Simulation summary

At the PET-OMat-S (machine-learned potential) level, W3SeS [Cmcm] (remark: doubtful: it includes the strain energy of another functional's geometry) shows a ΔH_mix relative to W3S2 (I4/mmm) and W3Se2 (I4/mmm) of -3.653 meV/atom.